DFT results

1. amorphous silicon oxycarbide with 9% C and no H (modelled as Si42C10O64), reaction Si-C + H2S → Si-SH + H-C of one molecule with one Si-C bond, at one 1.94 Å bond picked for a low transition state, with the attacked Si bonded to 3 O and 1 C, and the leaving C to 4 Si at angles of 106°, 110° and 114° to the bond, in the product: r²SCAN+rVV10 (remark: the glass is a bond-switching model) r(Si_attacked–C_leaving) 3.31 Å, interatomic distance from the attacked Si center to the S of the reacting molecule 2.10 Å, r(S_mol···H_transferred) 2.86 Å, distance between the leaving C and the transferred H 1.09 Å